Computed values

Calculations on the adsorbed product of the step OH* + H2S → SH* + H2O on hydroxylated anatase TiO2(001), with 4.7 terminal OH per nm² (coverage 0.78 per nm²) with r2SCAN on r2SCAN+rVV10 geometries (remark: the real surface's full reconstruction is left out; the product may have lower forms) yield an adsorbate-induced VL shift vs. the surface before adsorption of 0.24 eV. Calculations on reacted SiH2I2 (split into FH2ISi (with F from the slab, with no bond to the surface) and I (on Zn)) on fluorinated ZnO(10-10) (wurtzite) with F at 11.9 per nm² (adsorption density 0.75 nm⁻²) with r2SCAN on r2SCAN+rVV10 geometries (remark: the surface is metastable, as it has a lower form; other products may be lower) yield an adsorbate-induced VL shift vs. the surface before adsorption of -0.36 eV. With r2SCAN on r2SCAN+rVV10 geometries, we obtain for the adsorbed product of the step O-Ge(OEt)3* + Sb(SiMe3)3 → O-Ge(OEt)2(Sb(SiMe3)2)* + SiMe3(OEt) (earlier: Ge(OEt)4 binds at O-H and loses OEt as EtOH) on α-cristobalite SiO2(101) slab with single (Q3) silanols at a coverage of 4.9 nm⁻² (adsorption density 0.61 nm⁻²) (remark: the product may have lower forms) an adsorbate-induced VL shift vs. the surface before adsorption of -0.94 eV. With r2SCAN on r2SCAN+rVV10 geometries, we obtain for intact adsorbed SiMe3(NEt2) on OH-terminated amorphous Al2O3 (7.2 OH nm⁻²) (adsorption density 0.90 nm⁻²) (remark: one small patch, and a learned potential made the glass; the surface is metastable, as it has a lower form) an adsorbate-induced VL shift vs. the surface before adsorption of -0.40 eV. With r2SCAN on r2SCAN+rVV10 geometries, we obtain for the adsorbed product of the step O-H* + Sn(NMe2)4 → O-Sn(NMe2)3* + HNMe2 on (2×1)-reconstructed Ge(100) surface with one Ge–OH and one Ge–H per dimer, all Ge–OH on the same side of the row (adsorption density 0.78 nm⁻²) (remark: the product may have lower forms) an adsorbate-induced VL shift vs. the surface before adsorption of -0.55 eV. With r2SCAN on r2SCAN+rVV10 geometries, we obtain for reacted SiH(NMe2)3 (split into C6H18N3Si (on N and Si) and H (on N)) on bare β-Si3N4 (0001) surface (adsorption density 0.67 nm⁻²) (remark: the surface is metastable, as it has a lower form; other products may be lower) an adsorbate-induced VL shift vs. the surface before adsorption of -1.26 eV. With r2SCAN on r2SCAN+rVV10 geometries, we obtain for reacted MoF6 (split into F4Mo (on Hf and O) and 2 × F (on Hf)) on bare monoclinic HfO2(001) (coverage 0.95 per nm²) (remark: the surface is metastable, as it has a lower form; other products may be lower) an adsorbate-induced VL shift vs. the surface before adsorption of 0.51 eV. Calculations on reacted acetic acid (split into C2H3O2 (with no bond to the surface) and H (on N)) on AlN(10-10) slab with each top Al terminated by a single NH2 and each top N by a single H (adsorption density 1.08 nm⁻²) with r2SCAN on r2SCAN+rVV10 geometries (remark: other products may be lower) yield an adsorbate-induced VL shift vs. the surface before adsorption of 0.33 eV.